DFT results

compound	space group	system	method	remark	result
RhAl (rhodium aluminide)	Pm-3m	Ti dissolved, chemical potentials bounded by the elemental phases or spontaneous vacancy formation, competing compounds not considered	PBEsol on r²SCAN geometries	the same calculation in r2SCAN missed its lab check	activation energy for Al-vacancy-mediated diffusion at equilibrium under Rh-rich conditions, referenced to the most stable site 2.73 eV; equilibrium Ea for Al-vacancy-assisted diffusion from the ground-state site, Al-rich 4.67 eV
AuAl2	Fm-3m	dissolved Hf, rich limits set by the pure elements or spontaneous vacancies, ignoring other compounds	RPBE on r²SCAN geometries	the same calculation in r2SCAN missed its lab check	activation energy for Al-vacancy-mediated diffusion at equilibrium under Au-rich conditions, referenced to the most stable site 1.57 eV; equilibrium Ea for Al-vacancy-assisted diffusion from the ground-state site, Al-rich 2.19 eV